First-principles data

According to r2SCAN meta-GGA, Np₄As₃P in Im3̄m has a ΔHf of -1.0 eV per atom.
At the DFT (PBEsol) level, Al₁₁InSb₁₂ in Cm shows a ΔHf of 0.0 eV per atom.
According to MACE-MPA-0 (machine-learned potential), AuCu in Pm3̄m has a ΔHf of 0.0 eV per atom. In the lab, AuCu (phase not stated) shows a formation enthalpy of -4.46 kcal/mol (298.15 K).
At the DFT-LDA level, Mg₄NiCu₂ in R3̄m (remark: doubtful: it includes the strain energy of another functional's geometry) shows a ΔHf of -0.1 eV per atom.
At the HSE06 hybrid DFT level, Li₂MgIn in Fm3̄m (remark: doubtful: it includes the strain energy of another functional's geometry) shows a ΔHf of -0.3 eV per atom.
At the HSE06 hybrid DFT level, BaAg₂Ge₂ in I4/mmm (remark: doubtful: it includes the strain energy of another functional's geometry) shows a ΔHf of -0.3 eV per atom.
According to DFT (PBEsol), SrCaMg₂Zn₂Ge₄ in C222 has a ΔHf of -0.4 eV per atom.
At the DFT (PBEsol) level, Ca2Al2SiGeO8F2 in C2 shows a ΔHf of -3.0 eV per atom.
At the r²SCAN+D3(BJ) level, K₂SCl₆ in C2/m (remark: doubtful: it includes the strain energy of another functional's geometry) shows a ΔHf of -1.2 eV per atom.
According to DFT (PBEsol), double perovskite La₂CoPtO₆ has a ΔHf of -2.1 eV per atom.
At the DFT (PBEsol) level, MgHfZr₃N₅ in Cm shows a ΔHf of -1.8 eV per atom.
According to HSE06 hybrid DFT, Cd₅SeTe₄ in Imm2 has a ΔHf of -0.6 eV per atom.